Ti3Nb3Ge4 (space group Amm2)
functional: SevenNet-l3i5 (machine-learned potential)
wavenumber of the lowest-lying optical phonon at the Brillouin zone centre (negative if imaginary): 103.3 1/cm